DFT results

InGaZnO4 (amorphous), O atom (of a hydroxyl; neighbours Zn at 2.02 Å (which has 5 O), Zn at 2.06 Å (5 O), In at 2.22 Å (6 O); H at 0.973 Å; 0.97 Å from the defect) at interstitial H (charge -1; as a hydroxyl; nearest metals Zn at 2.4 Å, Zn at 2.5 Å, Ga at 2.5 Å, Ga at 2.5 Å and In at 2.8 Å) / HSE06 on r2SCAN geometries (remark: such values missed their lab check; a learned potential made the glass; metals trap two of the electrons, and in HSE06 such forms are almost never as stable as charge +1) / ¹⁷O C_Q: -5.49 MHz / EFG asymmetry parameter η: 0.46
amorphous In-Zn oxide (In:Zn = 2:1), O atom (bonded to 2 In and 1 Zn; 3.14 Å from the defect) at an O vacancy (charge 0; the missing O was bonded to 3 In; nearest metals In at 1.6 Å, In at 2.0 Å, In at 2.3 Å, In at 3.6 Å and In at 3.6 Å) / LAK on r2SCAN geometries (remark: such values missed their lab check; a learned potential made the glass; it may ionize in a larger cell) / ¹⁷O C_Q: 3.89 MHz
amorphous 1:1:2 indium-gallium-zinc oxide, O atom (bonded to 2 In and 1 Ga; 3.17 Å from the defect) at interstitial H (charge -1; as H on metal; nearest metals Zn at 1.7 Å, In at 1.9 Å, Zn at 2.3 Å, Zn at 2.9 Å and Ga at 3.1 Å) / LAK on r2SCAN geometries (remark: such values missed their lab check; a learned potential made the glass; usually not the lowest form at this charge; includes a lasting rearrangement of the glass) / ¹⁷O C_Q: 3.72 MHz
amorphous ternary oxide containing indium and gallium in a mole ratio of 1 to 1, O atom (bonded to 1 In and 2 Ga at 1.82 to 2.15 Å), defect-free, quenched sample 4 / HSE06 on r2SCAN geometries (remark: such values missed their lab check; a learned potential made the glass) / ¹⁷O C_Q: 5.60 MHz
amorphous In-Ga-Zn oxide (In:Ga:Zn = 5:1:3), O atom (of a hydroxyl; neighbours In at 2.16 Å (which has 6 O), In at 2.17 Å (6 O), In at 2.38 Å (5 O); H at 1.003 Å; 1.0 Å from the defect) at interstitial H (charge +1; as a hydroxyl; nearest metals Zn at 2.4 Å, In at 2.7 Å, In at 2.9 Å, In at 2.9 Å and In at 2.9 Å) / HSE06 on r2SCAN geometries (remark: such values missed their lab check; a learned potential made the glass; includes a lasting rearrangement of the glass) / ¹⁷O C_Q: -4.42 MHz / EFG asymmetry parameter η: 0.69
amorphous ternary oxide containing indium and zinc in a mole ratio of 1 to 1, O atom (bonded to 2 In and 1 Zn; 2.66 Å from the defect) at interstitial H (charge -1; as a hydroxyl; nearest metals In at 2.6 Å, In at 2.6 Å, Zn at 2.7 Å, In at 2.7 Å and Zn at 2.7 Å) / LAK on r2SCAN geometries (remark: such values missed their lab check; a learned potential made the glass; the structure isn't a minimum in HSE06; it may ionize in a larger cell; metals trap two of the electrons, and in HSE06 such forms are almost never as stable as charge +1; includes a lasting rearrangement of the glass; the sign means little, as η is near 1) / ¹⁷O C_Q: 4.21 MHz
amorphous 1:3:6 indium-gallium-zinc oxide, O atom (bonded to 3 Zn; 3.41 Å from the defect) at an O vacancy (charge 0; the missing O was bonded to 2 Ga and 2 Zn; nearest metals Ga at 1.4 Å, Ga at 1.6 Å, Zn at 2.1 Å, Zn at 2.5 Å and Zn at 3.3 Å) / r2SCAN (remark: such values missed their lab check; a learned potential made the glass) / ¹⁷O C_Q: 4.38 MHz / EFG asymmetry parameter η: 0.38
amorphous 2:1:1 indium-gallium-zinc oxide, O atom (bonded to 1 In, 1 Ga and 1 Zn; 3.97 Å from the defect) at interstitial H (charge +1; as a hydroxyl; nearest metals Zn at 2.2 Å, Ga at 2.4 Å, Zn at 2.4 Å, In at 2.6 Å and In at 2.8 Å) / HSE06 on r2SCAN geometries (remark: such values missed their lab check; a learned potential made the glass) / ¹⁷O C_Q: 4.67 MHz
amorphous In-Ga-Zn oxide (In:Ga:Zn = 2:1:2), O atom (bonded to 3 In and 1 Zn; 3.48 Å from the defect) at interstitial H (charge +1; as a hydroxyl; nearest metals In at 2.6 Å, Zn at 2.7 Å, In at 2.7 Å, In at 2.7 Å and In at 2.8 Å) / HSE06 on r2SCAN geometries (remark: such values missed their lab check; a learned potential made the glass) / ¹⁷O C_Q: -2.72 MHz
amorphous 4:1:1 indium-gallium-zinc oxide, O atom (bonded to 2 In and 1 Ga at 1.86 to 2.13 Å), defect-free, quenched sample 1 / r2SCAN with semicore states (remark: such values missed their lab check; a learned potential made the glass) / ¹⁷O C_Q: 3.37 MHz
amorphous 3:1:1 indium-gallium-zinc oxide, O atom (bonded to 2 In and 1 Ga at 1.86 to 2.20 Å), defect-free, quenched sample 2 / LAK on r2SCAN geometries (remark: such values missed their lab check; a learned potential made the glass) / ¹⁷O C_Q: 4.59 MHz
amorphous 2:2:1 indium-gallium-zinc oxide, O atom (bonded to 2 In and 2 Ga; 3.97 Å from the defect) at interstitial H (charge +1; as a hydroxyl; nearest metals Ga at 2.4 Å, In at 2.5 Å, Zn at 2.8 Å, Ga at 2.9 Å and In at 3.4 Å) / LAK on r2SCAN geometries (remark: such values missed their lab check; a learned potential made the glass) / ¹⁷O C_Q: -1.31 MHz